Computed values

| Formula | Symmetry | Theory | Result |
|---|---|---|---|
| SrIr<sub>2</sub>Zn<sub>2</sub>B | P4/mmm | r²SCAN | bulk modulus 130 GPa |
| Fe(NH3)2PO4 | P21/c | r²SCAN+U | shortest N–H bond length 1.01 Å; shortest P–O bond length 1.54 Å; shortest Fe–O bond length 1.99 Å |
| TlHgIBr<sub>2</sub> | P2<sub>1</sub>/m | r²SCAN + spin-orbit coupling | r2SCAN+SOC band gap 2.24 eV |
| La<sub>3</sub>RhZn | Fmmm | r²SCAN | mean atomic volume 26.6 Å3/atom |
| VBr<sub>2</sub>·2H<sub>2</sub>O | C2/m | r²SCAN+U+rVV10 shifted to the HSE06 gap | energy at which direct absorption first reaches 1 per micrometre 4.98 eV; computed excess of the optical onset over the energy gap 1.05 eV; energy at which direct absorption first reaches 10 per micrometre 5.73 eV; coefficient of direct absorption for 589 nm light 0.00 per μm; ideal PCE at 0.5 μm absorber thickness (direct transitions only) 0.0 % |
| SrAl2Ge2 | P-3m1 | r²SCAN | reflectance (λ = 450 nm) 50 %; reflectance (λ = 550 nm) 44 %; reflectance (λ = 633 nm) 43 %; reflectance (λ = 650 nm) 43 % |
| Ta2Nb5Co6 | R-3m | r²SCAN | magnetization M 0.00 Bohr magnetons per atom |
| La2GeAt2 | P-3m1 | r²SCAN+rVV10 | hole effective mass in the ab plane 0.82 m0; m<sub>h</sub>* along c 10 m0 |